V2RhIr (Amm2) by r2SCAN meta-GGA => modulus of elasticity in shear 115 GPa, modulus of elasticity in tension 300 GPa, transverse contraction ratio 0.30, mass density 12.2 g/cm3, bulk modulus −V(∂P/∂V) 252 GPa, universal elastic anisotropy (A_U) 0.39